When ScGaAlN3 (I4mm) (+1.5% shear strain between [110] and [001]) is calculated with DFT-LDA, the directionally averaged hole effective mass (harmonic mean) is 0.315 m_e.